{"formula": "PdSe (palladium monoselenide)", "sg": "P6_3/mmc", "xc": "DFT-PBEsol", "E_f [eV atom⁻¹]": -0.30}
{"formula": "UFe3B2", "sg": "P6/mmm", "case": "+4.5% biaxial strain in the (0001) plane, other dimensions held", "xc": "DFT-PBEsol", "density of states N(E) averaged over approximately EF ± 0.2 eV [states/eV per atom]": 0.939, "strain energy per atom [meV atom⁻¹]": 76.67, "average in-plane normal stress (+ tensile, − compressive) [GPa]": 23.58}
{"formula": "TaW2Ti4Cu2", "sg": "C2/m", "case": "on the lattice of TaW2Ti4Mo2", "xc": "DFT-r2SCAN", "density of states N(E) averaged over approximately EF ± 0.2 eV [states/eV per atom]": 1.098}
{"formula": "BaZnHgGa2", "sg": "Imm2", "xc": "DFT-PBEsol", "average volume per atom [Å3/atom]": 22.8}